Computed values

Q: What does r2SCAN meta-GGA give for rhombohedral Al5As2P3 [R3m]?
A: The electron effective mass is 0.33 m_e.

Q: What does DFT (PBEsol) give for monoclinic Sr2CaSnTe4 [P2/m] (remark: doubtful)?
A: The electron effective mass is 0.37 m_e.

Task: estimate the WC result for monoclinic Cs2SrMg2S4 [C2/m].
Answer: electron effective mass 0.28 m_e

Q: What does r2SCAN meta-GGA give for Fr2Rb2Ag4Te3Se [Cm]?
A: The electron effective mass is 0.10 m_e.

Q: What does r2SCAN+SOC give for orthorhombic AgGaSTe [I2_12_12_1]?
A: The electron effective mass is 0.13 m_e.

Q: What does r2SCAN meta-GGA give for trigonal LiInS2 [P3m1]?
A: The electron effective mass is 0.60 m_e.

Task: estimate the TPSS result for B3N2P [R32].
Answer: electron effective mass 1.13 m_e

Q: What does DFT (PBEsol) give for monoclinic MgHg2S3 [Cc]?
A: The electron effective mass is 0.09 m_e.

Task: estimate the SCAN result for cubic TaMnFeSn [F-43m].
Answer: electron effective mass 4.98 m_e

Task: estimate the DFT (PBEsol) result for tetragonal K2TeCl4 [I4/mmm].
Answer: electron effective mass 0.74 m_e

Q: What does TASK give for K2Zn2STe2 [C2/m]?
A: The electron effective mass is 0.37 m_e.

Q: What does r2SCAN meta-GGA give for monoclinic Cd3Ga3As3SeS2 [Cm]?
A: The electron effective mass is 0.06 m_e.

Q: What does DFT-LDA give for LiNa2AgI4 [I-42m]?
A: The electron effective mass is 0.31 m_e.

Q: What does SOGGA11 give for cubic Sr2NF [Fd-3m]?
A: The electron effective mass is 0.78 m_e.

Task: estimate the r2SCAN+rVV10 result for rhombohedral BiFeB2O6 [R-3] (remark: not the ground state).
Answer: electron effective mass 2.15 m_e

Task: estimate the WC result for Cd4ZnSeTe4 [R3m].
Answer: electron effective mass 0.06 m_e

Q: What does WC give for trigonal Ba2ZnH6 [P-3m1]?
A: The electron effective mass is 0.37 m_e.

Task: estimate the r2SCAN+D3(BJ) result for monoclinic Ge2Bi2Te3Se3 [Cm].
Answer: electron effective mass 0.14 m_e

Q: What does DFT (PBEsol) give for monoclinic K2AcLaS4 [P2/m] (remark: doubtful)?
A: The electron effective mass is 0.65 m_e.

Q: What does MS0 give for tetragonal Ag2ZnSiTe4 [I-4]?
A: The electron effective mass is 0.10 m_e.

Task: estimate the DFT (PBEsol) result for trigonal Zn4STe3 [P3m1].
Answer: electron effective mass 0.12 m_e

Q: What does AM05 give for rhombohedral In4Al4PAs7 [R3m]?
A: The electron effective mass is 0.05 m_e.

Task: estimate the r2SCAN meta-GGA result for orthorhombic CsRbLi2Hg2S4 [Cmm2].
Answer: electron effective mass 0.58 m_e

Q: What does PBEsol+D3(BJ) give for rhombohedral Li3AuSe2 [R-3c]?
A: The electron effective mass is 0.27 m_e.

Q: What does DFT (PBEsol) give for Y3Sc2InN6 [Cmmm]?
A: The electron effective mass is 0.23 m_e.

Task: estimate the PBEsol+SOC result for tetragonal K2Sr2AsP [P-4m2].
Answer: electron effective mass 0.20 m_e

Task: estimate the TASK result for tetragonal Sr3La2O6 [I4/mmm].
Answer: electron effective mass 0.49 m_e

Task: estimate the HSE06 hybrid DFT result for tetragonal YIn2GaN4 [P-42m].
Answer: electron effective mass 0.19 m_e

Q: What does GLLB-SC give for orthorhombic Cd3MgSeTe3 [Pmm2]?
A: The electron effective mass is 0.13 m_e.

Task: estimate the DFT (PBEsol) result for tetragonal LiAgZnBr4 [I-4].
Answer: electron effective mass 0.31 m_e

Task: estimate the vdW-DF3-opt2 result for tetragonal Mg4ZnO5 [I4/m].
Answer: electron effective mass 0.34 m_e

Q: What does r2SCAN meta-GGA give for monoclinic RbKAuP [P2_1/m]?
A: The electron effective mass is 0.33 m_e.